* LaHf2Zn in P4/mmm: r2SCAN (remark: doubtful) c-axis unscreened plasma energy 3.082 eV
* NiRh₅ in P6̄m2: PET-OMat-S (machine-learned potential) formation energy per atom 0.06 eV per atom
* V₂S₃ in R3̄c, at 2 GPa: PBEsol+DMFT largest long-lived d-shell local moment in the paramagnetic state 0.736 μB, largest instantaneous d-electron local moment 1.985 μB, quasiparticle mass renormalization 1.912
* RbTaO₃ in Cmmm, on the lattice of KTaO3: B3LYP theoretical E_g 4.02 eV
* BaCuAs in P6₃/mmc: vdW-DF3-opt1 DOS within ~0.2 eV of E_F 0.117 states/eV per atom
* ScNiCuZn in F-43m: PBEsol DOS within ~0.2 eV of E_F 0.577 states/eV per atom, Fermi velocity averaged over the Fermi surface 5.287 10⁵ m/s, Voigt–Reuss–Hill shear modulus 40.23 GPa, Hill Young's modulus E_H 109.1 GPa, C11 155.2 GPa, C12 112.3 GPa
* MgZn₂O₃ in I4/mmm, at 4.5 GPa: PBEsol (remark: without LO-TO splitting) highest Γ-point phonon frequency 529 cm-1
* CaSnSSe in Pmm2: PET-MAD-S 1.6 (machine-learned potential) Voigt–Reuss–Hill shear modulus 26.92 GPa, Hill Young's modulus E_H 67.49 GPa, VRH Poisson's ratio 0.254, longitudinal wave velocity of the polycrystalline aggregate 4.337 km s⁻¹, transverse wave speed c_T in a polycrystalline solid 2.492 km s⁻¹, Debye temperature from elastic wave velocities 278.7 K
* Sc₂GaN₃ in I4/mmm, at 9 GPa: HSE06 unit-cell parameter a 3.098 Å, lattice constant c 13.01 Å, calculated density 5.365 g/cm³, nearest-neighbor distance averaged over all atoms 2.122 Å, minimum distance from N to its nearest neighbors 2.121 Å, longest center-to-vertex distance in the N coordination polyhedron 2.258 Å
* B20 RuGe, +1% uniaxial strain along [111]: PET-OMat-S (machine-learned potential) (remark: without LO-TO splitting) highest Γ-point phonon frequency 287 cm-1
* Sn₃Pb₅ in P4̄3m: r2SCAN DOS within ~0.4 eV of E_F 0.200 states/eV per atom, highest Gamma-point phonon wavenumber of the calculated cell 141.1 cm-1, enthalpy of mixing ΔH_mix with respect to pure Fd3̄m tin and Fd3̄m lead 30.51 meV atom⁻¹
* LaScInN3 in P2/m: MACE-MPA-0 (machine-learned potential) Voigt–Reuss–Hill shear modulus 65.27 GPa, Hill Young's modulus E_H 168.4 GPa, VRH Poisson's ratio 0.290, longitudinal wave velocity of the polycrystalline aggregate 5.812 km s⁻¹, transverse wave speed c_T in a polycrystalline solid 3.160 km s⁻¹, Debye temperature from elastic wave velocities 431.1 K
* SrAlGaGe₂ in I4̄m2: PBEsol formation energy per atom -0.34 eV per atom
* SrGeN₂ in I4̄2d: PET-OMat-S+D3(BJ) (machine-learned potential) wavenumber of the lowest-lying optical phonon at the Brillouin zone centre (negative if imaginary) 121.1 cm-1
* Hf2TiN in Immm: PET-OMat-S (machine-learned potential) (remark: without LO-TO splitting) highest Γ-point phonon frequency 614 cm-1
* InGaSeTe in P3m1, -1.5% biaxial strain in the (0001) plane: rVV10 (remark: without LO-TO splitting) highest Γ-point phonon frequency 242 cm-1
* HfNb₂Mo in P4/mmm, +4.5% shear strain between [001] and [100]: PET-OMAD-S (machine-learned potential) (remark: without LO-TO splitting) highest Γ-point phonon frequency 214 cm-1
* MgCa2F6 in P-31m, -1.5% uniaxial strain along [0001]: PBEsol (remark: without LO-TO splitting) highest Γ-point phonon frequency 428 cm-1
* Al₅N₂P₃ in Imm2: r2SCAN hole eff. mass (directional harmonic avg.) 0.461 m_0
* Rb3At2IBr3Cl3 in Cm: HSE06 theoretical E_g 2.80 eV
* F in Fmmm: rVV10 (remark: doubtful: two programs disagree under rVV10) theoretical E_g 2.04 eV
* Heusler ZrCu₂In, at 2 GPa: PET-OMAD-S (machine-learned potential) Voigt–Reuss–Hill shear modulus 49.72 GPa, Hill Young's modulus E_H 132.2 GPa, C11 168.6 GPa, C12 109.1 GPa, C44 70.17 GPa, VRH Poisson's ratio 0.329
* GeSn9 in R3m: PBEsol (remark: without LO-TO splitting) highest Γ-point phonon frequency 210 cm-1
* Hf2TiS6 in P-3m1, -1% biaxial strain in the (0001) plane: MACE-MPA-0+D3(BJ) (machine-learned potential) (remark: without LO-TO splitting) highest Γ-point phonon frequency 351 cm-1